ordered In0.8Ga0.2P (space group I-4m2) was studied in PET-OMAD-S (machine-learned potential), where its shear modulus (Hill average) equals 32.60 GPa, its Young's modulus (Hill average) equals 84.27 GPa, its elastic constant C11 equals 117.0 GPa, its elastic constant C12 equals 31.51 GPa, its elastic constant C13 equals 54.04 GPa and its elastic constant C33 equals 95.37 GPa.

Within PET-OMAD-S+D3(BJ) (machine-learned potential), ordered InSe0.5S0.5 (space group P-6m2) is found to have a shear modulus (Hill average) of 19.24 GPa, a Young's modulus (Hill average) of 49.17 GPa, an elastic constant C11 of 72.23 GPa, an elastic constant C12 of 29.79 GPa, an elastic constant C13 of 20.35 GPa and an elastic constant C33 of 53.27 GPa.

Within rigid-ion Morse (force field), ZnSnO3 (space group C2/m) is found to have a shear modulus (Hill average) of 55.35 GPa and a Young's modulus (Hill average) of 147.8 GPa.

N4Ta3V3 (space group P4mm) was studied in PET-OMat-S (machine-learned potential), where its shear modulus (Hill average) equals 94.59 GPa, its Young's modulus (Hill average) equals 256.1 GPa, its elastic constant C11 equals 475.6 GPa, its elastic constant C12 equals 255.9 GPa, its elastic constant C13 equals 173.9 GPa and its elastic constant C33 equals 477.9 GPa.

Co2Fe3 (space group C2/m) was studied in MACE-MPA-0 (machine-learned potential), where its shear modulus (Hill average) equals 92.18 GPa, its Young's modulus (Hill average) equals 240.9 GPa, its Poisson's ratio (Hill average) equals 0.307, its longitudinal speed of sound in a polycrystal equals 6.385 km/s, its transverse speed of sound in a polycrystal equals 3.372 km/s and its elastic Debye temperature equals 494.5 K.

CuSc (space group Pm-3m) (in the ScAg lattice) was studied in MACE-MPA-0 (machine-learned potential), where its shear modulus (Hill average) equals 31.29 GPa, its Young's modulus (Hill average) equals 75.89 GPa, its elastic constant C11 equals 83.94 GPa, its elastic constant C12 equals 24.09 GPa, its elastic constant C44 equals 32.23 GPa and its Poisson's ratio (Hill average) equals 0.213.

ordered Cd0.5Hg0.5Te (space group Pmn21) was studied in Stillinger-Weber (force field), where its shear modulus (Hill average) equals 17.10 GPa, its Young's modulus (Hill average) equals 45.22 GPa, its Poisson's ratio (Hill average) equals 0.323, its longitudinal speed of sound in a polycrystal equals 3.060 km/s, its transverse speed of sound in a polycrystal equals 1.566 km/s and its elastic Debye temperature equals 161.5 K.

Within MACE-MPA-0 (machine-learned potential), NbSnTe8Zr2 (space group P2/m) (remark: doubtful: it relaxed to a cell whose proportions differ from the given one's by over 8%) is found to have a shear modulus (Hill average) of 9.53 GPa and a Young's modulus (Hill average) of 22.96 GPa.

Within GFN1-xTB (tight binding), ordered CGe2.5Si2.5 (space group P3m1) is found to have a shear modulus (Hill average) of 21.24 GPa, a Young's modulus (Hill average) of 59.11 GPa, an elastic constant C11 of 121.6 GPa, an elastic constant C12 of 87.30 GPa, an elastic constant C13 of 52.20 GPa and an elastic constant C33 of 192.6 GPa.

PdPtSi2 (space group P21/m) was studied in PET-OMat-S (machine-learned potential), where its shear modulus (Hill average) equals 65.04 GPa and its Young's modulus (Hill average) equals 171.5 GPa.

C2ErZr (space group R-3m) was studied in SevenNet-0 (machine-learned potential), where its shear modulus (Hill average) equals 107.7 GPa, its Young's modulus (Hill average) equals 270.2 GPa, its elastic constant C11 equals 325.0 GPa, its elastic constant C12 equals 105.2 GPa, its elastic constant C13 equals 118.8 GPa and its elastic constant C33 equals 315.7 GPa.

Within EAM (force field), Al7Co (space group Cmmm) is found to have a shear modulus (Hill average) of 36.33 GPa and a Young's modulus (Hill average) of 95.61 GPa.

Within PET-OMat-S (machine-learned potential), ordered W0.5Mo0.5 (space group Cmmm) is found to have a shear modulus (Hill average) of 129.1 GPa, a Young's modulus (Hill average) of 334.2 GPa and an energy relative to the CsCl type structure of 6.44 meV/atom.

Within PET-OMAD-S (machine-learned potential), BInP2 (space group R3m) is found to have a shear modulus (Hill average) of 44.06 GPa, a Young's modulus (Hill average) of 113.3 GPa, an elastic constant C11 of 125.3 GPa, an elastic constant C12 of 50.57 GPa, an elastic constant C13 of 61.09 GPa and an elastic constant C33 of 229.7 GPa.

Ag2Li (space group P-3m1) was studied in PET-OMAD-S (machine-learned potential), where its shear modulus (Hill average) equals 29.87 GPa, its Young's modulus (Hill average) equals 78.23 GPa, its elastic constant C11 equals 134.4 GPa, its elastic constant C12 equals 58.76 GPa, its elastic constant C13 equals 28.52 GPa and its elastic constant C33 equals 121.5 GPa.

Within MACE-MPA-0 (machine-learned potential), ordered PbZr0.5Ti0.5O3 (space group P4/mmm) (initially P4/mmm) is found to have a shear modulus (Hill average) of 78.98 GPa, a Young's modulus (Hill average) of 204.6 GPa, an elastic constant C11 of 272.3 GPa, an elastic constant C12 of 122.6 GPa, an elastic constant C13 of 105.8 GPa and an elastic constant C33 of 283.2 GPa. When PbZr0.5Ti0.5O3 (alloy) is measured, the shear modulus is 30 GPa (ceramic, sample possibly porous).